When Au_Si in 3C-CSi (#216) (3C polytype, charge -1, spin 1, about C3v symmetry, nucleus: C with 4 Si at 1.87 to 1.90 Å, 4.78 Å from the atom with the most spin, mean of 6 alike) is calculated with HSE06 (remark: the ground state is unsure), the isotropic ¹³C hyperfine coupling constant is 8.96 MHz, the axial component b of the carbon-13 hyperfine tensor (A∥ = a + 2b) is 1.73 MHz, the Voronoi spin population of the atom is 0.032 electrons, the atomic s spin population ρs (PAW sphere) is 0.003 electrons and the Np↑ − Np↓ in the atom's PAW sphere is 0.018 electrons.